Task: estimate the r²SCAN+SOC result for PtBaO2 (space group Cmcm) (remark: The undoped crystal's own electrons and holes change the coefficient by 10 μV/K or more up to 10¹⁸ per cm³ at 900 K, and the second set's often at heavier doping and lower temperature too. Those values hang on the gap, and on giving electrons and holes the same relaxation time. r2SCAN usually makes a gap too narrow. HSE06 gives these bands a gap of 1.85 eV).
Answer: undoped Seebeck coefficient at 600 K -135 μV/K and undoped Seebeck coefficient at 900 K -70 μV/K

Q: What does r²SCAN+SOC give for conduction electrons in In2S3 (space group Imm2)?
A: The (S²σ/τ)_max at T = 300 K is 1.9 ×10¹⁰ W/(m K² s), the (S²σ/τ)_max at T = 600 K is 5.0 ×10¹⁰ W/(m K² s) and the (S²σ/τ)_max at T = 900 K is 9.0 ×10¹⁰ W/(m K² s).

Q: What does r²SCAN+SOC give for conduction electrons in chalcopyrite-type BeSiP2?
A: The thermopower at 900 K for a doping level of 1e+18 cm⁻³ is -644 μV/K, the thermopower at 900 K for a doping level of 1e+19 cm⁻³ is -446 μV/K, the thermopower at 900 K for a doping level of 1e+20 cm⁻³ is -254 μV/K and the thermopower at 900 K for a doping level of 1e+21 cm⁻³ is -104 μV/K.

Task: estimate the r²SCAN+U result for Cr2NiO4 (space group Ima2) (at a temperature of 600 K).
Answer: force from third-order IFCs as % of that from second-order IFCs at classical thermal displacements 22, percentage of the inverse lifetime of heat-carrying phonons due to four-phonon collisions 6 and tunnelling contribution as a percentage of thermal conductivity 8

Q: What does HSE06+SOC give for conduction electrons in Bi2Mg2Ca (space group P-3m1)?
A: The (S²σ/τ)_max at T = 300 K is 17 ×10¹⁰ W/(m K² s), the (S²σ/τ)_max at T = 600 K is 49 ×10¹⁰ W/(m K² s) and the (S²σ/τ)_max at T = 900 K is 84 ×10¹⁰ W/(m K² s).

Q: What does r²SCAN give for ZnMg3S4 (space group P-43m) (at a temperature of 300 K)?
A: The frequency below which phonons contribute 50% of κ_L is 64 1/cm and the frequency below which phonons contribute 90% of κ_L is 158 1/cm.

Q: What does r²SCAN+U and HSE06 give for monoclinic CrBiO3?
A: The wavenumber of the most intense infrared band is 394 1/cm, the integrated molar absorption coefficient of the strongest IR band is 769 km/mol, the combined IR intensity of all vibrational modes is 5193 km/mol and the highest longitudinal-optic (LO) polar mode frequency is 677 1/cm.

Task: estimate the HSE result for ErRbS2 (space group R-3m).
Answer: ε_∞ 4.36, refractive index n 2.09, Δn 0.182, reflectivity below the band gap 0.124 and electronic polarizability 13.3 Å³ per formula unit

Task: estimate the r²SCAN+SOC result for In4CdSb4Se (space group R3m) (remark: The undoped crystal's own electrons and holes change the coefficient by 10 μV/K or more up to 10¹⁸ per cm³ at 300 K, up to 10¹⁹ at 600 K and up to 10²⁰ at 900 K, and the second set's often at heavier doping and lower temperature too. Those values, of which some even have their sign reversed, hang on the gap, and on giving electrons and holes the same relaxation time. r2SCAN can close a real gap. HSE06 gives these bands a gap of 0.09 eV).
Answer: σ_aa/τ at zero doping and T = 300 K 0.61 ×10¹⁸ per Ω m s, σ_aa/τ at zero doping and T = 600 K 1.3 ×10¹⁸ per Ω m s and σ_aa/τ at zero doping and T = 900 K 2.2 ×10¹⁸ per Ω m s

Task: estimate the r²SCAN+rVV10 result for HfBa4As4 (space group P42/nmc) (at a temperature of 600 K).
Answer: lattice thermal conductivity (κ_l) along [100] 0.70 W m-1 K-1, phonon thermal conductivity along b 0.70 W m-1 K-1 and lattice part of the thermal conductivity along c 0.70 W m-1 K-1

Q: What does r²SCAN+U give for CaVC2O6 (space group R-3) (at a temperature of 600 K)?
A: The lattice thermal conductivity (κ_l) along [100] is 3.8 W m-1 K-1, the phonon thermal conductivity along b is 3.8 W m-1 K-1 and the lattice part of the thermal conductivity along c is 3.1 W m-1 K-1.

Q: What does r²SCAN give for HgCu2GeSe3S (space group Cm)?
A: The density of states at the Fermi level with spin-orbit coupling is 0.00 per eV per atom.

Task: estimate the r²SCAN+rVV10 result for Ca2LaInTe4 (space group P2/m) (at 300 K).
Answer: force from third-order IFCs as % of that from second-order IFCs at classical thermal displacements 22, percentage of the inverse lifetime of heat-carrying phonons due to four-phonon collisions 13 and tunnelling contribution as a percentage of thermal conductivity 4

Task: estimate the r²SCAN result for Mg2GeSiN4 (space group Pmn21) (remark: signs depend on the cell's orientation).
Answer: piezoelectric strain coefficient d15 5.6 pC/N, piezoelectric strain coefficient d24 2.6 pC/N, piezoelectric strain coefficient d31 1.5 pC/N, piezoelectric strain coefficient d32 3.9 pC/N and piezoelectric strain coefficient d33 -5.7 pC/N

Task: estimate the r²SCAN result for BaTaS3 (space group P63/mmc).
Answer: nearest-neighbour Ta–S distance 2.48 Å and nearest-neighbour Ba–S distance 3.46 Å

Task: estimate the HSE06+SOC result for In3AsSe3 (space group Pmn21).
Answer: intrinsic carrier concentration n_i at T = 600 K 1.3e+15 cm^-3 and intrinsic carrier concentration n_i at T = 900 K 6.3e+16 cm^-3

Task: estimate the r²SCAN+SOC result for shandite-type Pb2Pd3S2 (remark: The undoped crystal's own electrons and holes change the coefficient by 10 μV/K or more up to 10²¹ per cm³ at 300 K, up to 10²¹ at 600 K and up to 10²¹ at 900 K, and the second set's often at heavier doping and lower temperature too. Those values, of which some even have their sign reversed, hang on the overlap, and on giving electrons and holes the same relaxation time. r2SCAN can close a real gap).
Answer: σ_aa/τ at zero doping and T = 300 K 52 ×10¹⁸ per Ω m s, σ_aa/τ at zero doping and T = 600 K 71 ×10¹⁸ per Ω m s, σ_aa/τ at zero doping and T = 900 K 89 ×10¹⁸ per Ω m s, σ_cc/τ at zero doping and T = 300 K 79 ×10¹⁸ per Ω m s, σ_cc/τ at zero doping and T = 600 K 89 ×10¹⁸ per Ω m s and σ_cc/τ at zero doping and T = 900 K 100 ×10¹⁸ per Ω m s

Q: What does r²SCAN give for Ir2TbGe2 (space group P4/nmm)?
A: The √⟨u²⟩ per Cartesian component for Tb at 298 K is 0.090 Å, the √⟨u²⟩ per Cartesian component for Ir at 298 K is 0.076 Å and the √⟨u²⟩ per Cartesian component for Ge at 298 K is 0.080 Å.

Task: estimate the r²SCAN result for CuSrSF (space group P4/nmm).
Answer: phonon free energy F_ph(50 K) 33 meV atom⁻¹, phonon free energy F_ph(100 K) 29 meV atom⁻¹, phonon free energy F_ph(200 K) 10 meV atom⁻¹, phonon free energy F_ph(298 K) -20 meV atom⁻¹, phonon free energy F_ph(600 K) -153 meV atom⁻¹ and phonon free energy F_ph(1000 K) -388 meV atom⁻¹

Q: What does r²SCAN give for PbLiP3O9 (space group P-1)?
A: The highest longitudinal-optic (LO) polar mode frequency is 1329 1/cm.

Q: What does r²SCAN give for NiCN2 (space group P63/mmc) (at a temperature of 600 K)?
A: The lattice thermal conductivity (κ_l) along [100] is 7.3 W m-1 K-1, the phonon thermal conductivity along b is 7.3 W m-1 K-1 and the lattice part of the thermal conductivity along c is 8.7 W m-1 K-1.

Task: estimate the r²SCAN result for MoCuO3F2 (space group P21/m).
Answer: specific heat capacity at constant volume c_V (T = 298 K) 0.550 J/g·K

Task: estimate the r²SCAN+SOC result for conduction electrons in cubic perovskite SnCsCl3 (remark: The undoped crystal's own electrons and holes change the coefficient by 10 μV/K or more up to 10¹⁸ per cm³ at 900 K, and the second set's often at heavier doping and lower temperature too. Those values hang on the gap, and on giving electrons and holes the same relaxation time. r2SCAN usually makes a gap too narrow. HSE06 gives these bands a gap of 0.81 eV).
Answer: maximum power factor per unit relaxation time (PF/τ) for Seebeck magnitudes ≥ 100 μV/K at 300 K 1.5 ×10¹⁰ W/(m K² s) and maximum power factor per unit relaxation time (PF/τ) for Seebeck magnitudes ≥ 100 μV/K at 600 K 8.2 ×10¹⁰ W/(m K² s)

Q: What does r²SCAN+SOC give for conduction electrons in ZnNa2Ge (space group Cmcm) (remark: The undoped crystal's own electrons and holes change the coefficient by 10 μV/K or more up to 10²⁰ per cm³ at 300 K, up to 10²⁰ at 600 K and up to 10²⁰ at 900 K, and the second set's often at heavier doping and lower temperature too. Those values hang on the overlap, and on giving electrons and holes the same relaxation time. r2SCAN can close a real gap. HSE06 gives these bands no gap)?
A: The thermopower at 900 K for a doping level of 1e+18 cm⁻³ is -52 μV/K, the thermopower at 900 K for a doping level of 1e+19 cm⁻³ is -55 μV/K, the thermopower at 900 K for a doping level of 1e+20 cm⁻³ is -76 μV/K and the thermopower at 900 K for a doping level of 1e+21 cm⁻³ is -81 μV/K.